amorphous In-Ga-Zn oxide (In:Ga:Zn = 5:1:6), O atom (bonded to 3 In and 1 Zn; 2.99 Å from the defect) at an O vacancy with one H 2.7 Å away (charge -1; as H on metal; the missing O was bonded to 1 In, 1 Ga and 1 Zn; the metals nearest to the vacant site are Ga at 1.6 Å, Zn at 1.7 Å, In at 2.3 Å, Zn at 3.2 Å and Zn at 3.7 Å) | r2SCAN meta-GGA (remark: such values missed their lab check; a learned potential made the glass; it may ionize in a larger cell; metals trap two of the electrons, and in HSE06 such forms are almost never as stable as charge +1) | quadrupole coupling C_Q of ¹⁷O 4.15 MHz | field-gradient asymmetry η 0.24
tetragonal germanium dioxide, substitutional Sc on the Ge site, charge 0, spin 1/2, about Cs symmetry, nucleus: Ge with 6 O at 1.83 to 1.97 Å, 1.97 Å from the atom with the most spin | HSE06 hybrid DFT (remark: the isotropic part lacks core polarization) | isotropic ⁷³Ge hyperfine coupling a 6.44 MHz | axial ⁷³Ge hyperfine coupling b (A∥ = a + 2b) 0.17 MHz
indium phosphide, substitutional Fe on the In site, charge -1, spin 2, about D2d symmetry, nucleus: In with 4 P at 2.56 Å, 8.34 Å from the atom with the most spin, mean of 4 alike | HSE06 hybrid DFT (remark: the isotropic part lacks core polarization) | isotropic ¹¹⁵In hyperfine coupling a 2.27 MHz | axial ¹¹⁵In hyperfine coupling b (A∥ = a + 2b) 0.14 MHz
an O vacancy near the interface of amorphous Al2O3 on SnO(001), 7.6 Å into the SnO from interface 2, at a site bonded to 4 Sn | r2SCAN+rVV10 (remark: one site in one model; one charge is only metastable; the same calculation in HSE06 missed its lab check) | transition level above valence band of SnO (+1/0) -0.23 eV
elementary step CH$_{3}$CH$_{2}$OH* → CH$_{2}$CH$_{2}$OH* + H* on C$_{6}$H$_{6}$-covered Mo(110) with 1.7 preadsorbed C$_{6}$H$_{6}$ per nm², slab area 1.75 × 10⁻¹⁴ cm² per cell | harmonic transition-state theory on rev-vdW-DF2 (remark: this method missed its lab check on clean surfaces' barriers) | log10 of the forward rate constant in s⁻¹ (200 °C) 6.5 | log10 of the forward rate constant in s⁻¹ (300 °C) 7.5 | log10 of the forward rate constant in s⁻¹ (400 °C) 8.2 | log10 of the backward rate constant in s⁻¹ (300 °C, per site at unit coverages) 2.5
reaction Ni(CH2CHCH)* → Ni* + CH2CHCH* on Ni/Si-terminated NiSi(010) (axes b < a < c) | rev-vdW-DF2 | Ni-C distance in the transition state (breaking bond) 3.12 Å | magnitude of the transition state's imaginary frequency (rigid slab) 101 cm-1 | net Bader charge on the adsorbate in the transition state -1.19 e | zero-point correction to the forward barrier -0.04 eV
vanadium aluminum carbide (space group P6$_{3}$/mmc), Pd diffusion via vacancies, on the Al sublattice, in a pair with one Al vacancy | RPBE on r2SCAN geometries (remark: not checked against measurements) | solute-vacancy binding energy (positive if they attract) -0.10 eV
bond scission in SiH$_{3}$CH$_{3}$* yielding SiH$_{2}$CH$_{3}$* + H* on Si-terminated CoSi$_{2}$(111) after adsorption of an additional 16.1 Si atoms nm⁻², slab area 1.12 × 10⁻¹⁴ cm² per cell | optB88-vdW//rev-vdW-DF2 (remark: not checked against measurements) | reaction energy (each species adsorbed separately) -0.91 eV
aqueous oxidation of the Si-H bond of Si-H at a corner of a ten-atom cage cut from silicon and capped with H, as on a (111) face (a cluster model of silicon) by ClO⁻, stepwise oxidative pathway, 1 M etchant, 3 added explicit waters | ωB97M-V/C-PCM//B3LYP-D4 (remark: this method missed its lab check; the change with temperature is unreliable; only the oxidant's O transfer was searched, and its Cl transfer may be much faster) | log10 of the Eyring rate per bond in s⁻¹ (80 °C, 1 mol/L of etchant) -2.5
2H-molybdenum disulfide (space group P6$_{3}$/mmc), substitutional Pt on the Mo site | HSE06 hybrid DFT | zero phonon line (electron capture at charge 0) 0.72 eV | classical barrier to nonradiative capture (electron capture at charge 0) 0.52 eV | emission peak if radiative (electron capture at charge 0) 0.56 eV
fluorinated m-HfO$_{2}$(001) with 7.6 bridging F/nm², surface Hf atom (bonded to 4 O and 2 F, and to N of the adsorbate; 0.9 Å below the adsorbate-free surface's top heavy atom) beside intact adsorbed SiMe2(NMe2)2, adsorbed at a surface density of 0.95 × 10¹⁴ per cm² | HSE06 ΔSCF on r2SCAN+rVV10 geometries (remark: its lab check passed, but had no case like this; one of several forms of this termination; the surface is metastable, as it has a lower form; less sure for a transition metal in a compound) | core-level Hf 4f7/2 binding-energy shift (relative to the substrate's own line) 0.12 eV
non-crystalline In–Ga–Zn oxide with [In]:[Ga]:[Zn] = 1:2:1, In atom (bonded to 5 O; 3.64 Å from the defect) at an O vacancy holding two H (charge +2; as one H on metal and a hydroxyl; the missing O was bonded to 2 Ga and 1 Zn; nearest metals Ga at 1.6 Å, Zn at 2.7 Å, Ga at 2.8 Å, Ga at 2.8 Å and Ga at 3.1 Å) | r2SCAN meta-GGA (remark: such values missed their lab check, which had only other elements; a learned potential made the glass) | quadrupole coupling C_Q of ¹¹⁵In 134 MHz | field-gradient asymmetry η 0.88
bare Co(0001), reaction WF4* → WF3* + F* (further dissociation; following WF6 → WF5* + F* and then WF5* → WF4* + F*; the grafted W is bonded to five Co of the surface), 0.84 nm² cell | r2SCAN+rVV10 | Bader charge of the reacting Co atom at the transition state 0.23 e | Bader charge of the reacting W atom at the transition state 2.08 e | Bader charge of the reacting F atom at the transition state -0.72 e
oxygen-vacancy–nitrogen complex near the amorphous HfO$_{2}$/amorphous SiO$_{2}$ interface (model no. 2), d$_{int}$ = 0.3 Å (in a-HfO$_{2}$, from interface #1) | HSE06 hybrid DFT (remark: one site in one model) | net spin moment (charge state +3) 0.00 μB | length of the N atom's shortest bond, to O (charge state +3) 1.416 Å | intrinsic atomic orbital (IAO) charge of the N atom (charge state +3) -0.17 e
diamond-cubic Ge (space group Fd-3m), Nb on Ge's site, charge +1, Nb relaxed off the site, like an interstitial beside a vacancy, no free-carrier scattering | PBEsol (partly with r2SCAN force constants) + T-matrix and Boltzmann transport (remark: the same calculation in r2SCAN missed its lab check on dopants that give free carriers; rough, as its electronic state depends on the k-points; the host's gap nearly or wholly closes in this functional; rough, as an atom is too loosely held to be harmonic; the force constants are rough; sensitive to a small gap between the defect's levels) | lattice thermal conductivity at 300 K (1e17 defects/cm³) 49.6 W/(m K) | lattice thermal conductivity at 300 K (1e18 defects/cm³) 47.4 W/(m K) | lattice thermal conductivity at 300 K (1e19 defects/cm³) 37.3 W/(m K) | lattice thermal conductivity at 300 K (1e20 defects/cm³) 18.0 W/(m K)
bare Al(111) surface, N atom (in C6H18N3Sn; bonded to 2 C and Sn) of reacted Sn(NMe2)4 (split into C6H18N3Sn (on Al) and C2H6N (on Al)), adsorbed at a surface density of 0.91 × 10¹⁴ per cm² | r2SCAN on r2SCAN+rVV10 geometries (remark: other products may be lower) | Bader charge of N (ground state) -1.28 e
non-crystalline In–Ga–Zn oxide with [In]:[Ga]:[Zn] = 2:1:3, O atom (neighbours Zn at 1.93 Å (which has 4 O), Zn at 1.95 Å (5 O), In at 2.05 Å (5 O)), pristine structure from quench run 4, 1 eV line broadening, absolute energy scale set by the measured peak of ZnO | r2SCAN with half a core hole (remark: such values missed their lab check; a learned potential made the glass) | onset of the O K-edge absorption (where the cross-section reaches 0.25 Mb) 531.29 eV | centroid of the O K-edge absorption (over 528 to 548 eV) 538.40 eV | peak energy of the O K-edge absorption (1st of 3 peaks) 534.6 eV | peak energy of the O K-edge absorption (2nd of 3 peaks) 536.8 eV | peak energy of the O K-edge absorption (3rd of 3 peaks) 539.7 eV
gallium nitride, substitutional Al on the Ga site neighboring interstitial N, defect charge +1, Cs point symmetry | r2SCAN meta-GGA | bond length N-N (at the defect) 1.268 Å | mean distance from Al to 4 N neighbours (for the defect's Al) 1.867 Å | net spin moment 2 μB
IrSi (space group Pnma), dissolved Co, rich limits set by the pure elements or spontaneous vacancies, ignoring other compounds | r2SCAN meta-GGA (remark: this method missed its lab check) | equilibrium activation energy of diffusion by Ir vacancies, from its most stable site (Ir-rich) 4.71 eV | equilibrium activation energy of diffusion by Ir vacancies, from its most stable site (Si-rich) 3.25 eV
O_C near the interface of SiO$_{2}$ with the polar (0001) and (000-1) faces of 4H-SiC, 3.6 Å into the 4H-SiC from interface 2, the C face, (000-1), of 4H-SiC against SiO2, at a site bonded to 4 Si, Fermi level at the VBM of 4H-SiC, against O2 molecules and graphite | r2SCAN meta-GGA (remark: one site in one model; not checked against measurements) | formation energy (charge +2) -3.43 eV | formation energy (charge +1) -2.35 eV | formation energy (charge 0) -1.48 eV
Ga dangling bond (backed by three N) with Si in place of the Ga near the interface of HfO2 on GaN(0001), 0.7 Å from the HfO$_{2}$/Ga-face GaN(0001) interface (interface 1), on the GaN side | r2SCAN meta-GGA (remark: one site in one model; not checked against measurements) | passivation reaction energy (negative if exothermic) exchanging atoms with Si and α-Ga (Fermi level at mid-gap of GaN) -0.29 eV
Co(iPr-amd)2 adsorbed on Co/Si-terminated CoSi(100) precovered with 20.5 Co per nm², 1.56 nm² cell, iPr-amd: N,N'-diisopropylacetamidinate | RPBE//rev-vdW-DF2 (remark: the same calculation in rev-vdW-DF2 missed its lab check on clean surfaces; may include the slab's own magnetism; may be bound too weakly, as this method favours another spin) | adsorption energy (negative if bound) -0.49 eV
amorphous In$_{2}$O$_{3}$ (a-In$_{2}$O$_{3}$), O atom (bonded to 4 In; 3.06 Å from the defect) at an O vacancy holding one H (charge +1; as H on metal; the missing O was bonded to 4 In; nearest metals In at 2.0 Å, In at 2.1 Å, In at 2.2 Å, In at 2.9 Å and In at 3.5 Å) | LAK on r2SCAN geometries (remark: such values missed their lab check; a learned potential made the glass) | quadrupole coupling C_Q of ¹⁷O 1.68 MHz
rearranged a-Si$_{3}$N$_{4}$ slab with NH$_{2}$ and NH species, one impact of a neutral 25 eV Cl atom, target at 0 K, bombarded at normal incidence, line of incidence 1.12 Å from N (4.2 Å below the surface) and 0.41 Å from Si (5.2 Å below), depth zero at the highest host atom, negative on the vacuum side | r2SCAN molecular dynamics (remark: one trajectory, not a mean; a learned potential made the glass) | depth of the projectile (at 33 fs) 2.73 Å | depth of the projectile (at 39 fs) 3.35 Å | depth of the projectile (at 45.4 fs) 3.85 Å | depth of the projectile (at 83.6 fs) 4.37 Å | depth of the projectile (at 241.1 fs) 3.74 Å | depth of the projectile (at 362.5 fs) 3.85 Å
the aqueous cleavage of the Ge-Si bond of GeH(SiH3)(OH)-SiH3 (a cluster model of SiGe) by NH2O⁻, 3 further explicit waters, etchant at 1 mol/L, an alternative to the lowest path found, associative path | PBE0-D3(BJ)/SMD//B3LYP-D4 (remark: this method missed its lab check; rough, as a constrained structure stands in for a saddle; ωB97M-V's barriers for Ge and SiGe are far above those from measured etch rates) | Gibbs energy barrier at 25 °C (largest rise from the reactants or any minimum reached first) 90.9 kJ/mol
a-Si:H with 10 at.% H (H$_{12}$Si$_{108}$ model), reaction Si-H + HCl → Si-Cl + H2 of one molecule with one Si-H bond, a single Si–H bond, 1.5 Å, chosen for a low product, whose attacked Si has 1 H and 3 Si nearest neighbours and whose leaving H has 1 Si | r2SCAN+rVV10 (remark: not checked against measurements; a learned potential made the glass; some cells of the glass have a lower form) | energy of the molecule beside the bond before it reacts (relative to the free gas and the empty glass) 0.17 eV
reaction Pt(acac)2(g) + 16 N2O(g) → Pt(s) + 10 CO2(g) + 7 H2(g) + 16 N2(g), acac: acetylacetonate | optB88-vdW//rev-vdW-DF2 (remark: this method missed its lab check, putting depositions too far uphill) | electronic reaction energy -37.15 eV | reaction free energy with each gas at 1 bar (200 °C) -49.72 eV | reaction free energy with each gas at 1 bar (300 °C) -51.90 eV | reaction free energy with each gas at 1 bar (400 °C) -54.13 eV
Ir/Os(0001) (single adatom, B step, triangular microfacet) | transition-state theory on RPBE with r2SCAN+rVV10's prefactor (remark: the same calculation in r2SCAN+rVV10 missed its lab check on barriers) | rate per path of hopping on the terrace (25 °C) 8.7 s⁻¹ | rate per path of hopping on the terrace (100 °C) 1800 s⁻¹ | rate per path of hopping on the terrace (250 °C) 790000 s⁻¹ | rate per path of hopping on the terrace (400 °C) 2.3e+07 s⁻¹
diamond cubic Si (space group Fd-3m), In on Si's site next to Te on Si's site, charge 0, spin 1/2, about C3v symmetry, nucleus: Si with 4 Si at 2.36 Å, 4.48 Å from the atom with the most spin, mean of 3 alike | PBEsol on HSE06 geometries (remark: the cell is far too small for this state) | net spin on the atom (in its Voronoi cell) 0.004 electrons
cubic yttrium oxide, substitutional Hf on the Y site neighboring an Y monovacancy, charge -1, spin 1/2, on the Y site with 6 O at a mean 2.28 Å and the Y site with 6 O at a mean 2.28 Å, about C1 symmetry, nucleus: Hf with 6 O at 1.98 to 2.27 Å, part of the defect, 5.67 Å from the atom with the most spin | HSE06 hybrid DFT (remark: this charge is never the stable one; the isotropic part lacks core polarization) | principal ¹⁷⁷Hf hyperfine value (smallest in size) 0.03 MHz | principal ¹⁷⁷Hf hyperfine value (middle in size) -0.04 MHz | principal ¹⁷⁷Hf hyperfine value (largest in size) -0.05 MHz
CH$_{3}$OH* → CH$_{2}$OH* + H* on Cp-precovered Rh(111) (1.9 Cp/nm²), slab area 1.57 × 10⁻¹⁴ cm² per cell | RPBE//rev-vdW-DF2 (remark: it binds differently on the clean surface; the clean surface's cell may differ in width) | energy of the transition state less that on the clean surface, both relative to the gas 0.11 eV
Se vacancy decorated with F near the amorphous HfO$_{2}$/monolayer WSe$_{2}$ interface, 1.6 Å from interface 1, on the WSe$_{2}$ monolayer side | r2SCAN+rVV10 (remark: one site in one model; shallow levels aren't counted; includes a wider rearrangement of the stack; its depth differs with its charge) | stable charge with the Fermi level at the CBM of monolayer WSe2 -2 e